Computed values

Compound & Space group & System & Method & Result \\
\hline
Be₂SnSiAs₄ & I4̄ & substitutional Cr impurity at the Si site & the study of a defect (r2SCAN, along one configuration coordinate) & defect luminescence FWHM at 300 K 0.23 eV; total Huang-Rhys (HR) factor of the defect centre 6.4 \\
Ca₃As₂ & R3̄c & - & r2SCAN & shear modulus 18 GPa; Young modulus 48 GPa \\